{"formula": "As_Si substitution at a Si dangling-bond site with two N and one O neighbours, near the Si2N2O/Si(001) interface", "case": "3.4 Å into the amorphous Si2N2O from interface 2", "xc": "r2SCAN meta-GGA", "remark": "one site in one model; not checked against measurements", "passivation reaction energy (negative if exothermic) exchanging atoms with grey As and Si (Fermi level at mid-gap of Si) [eV]": 2.55}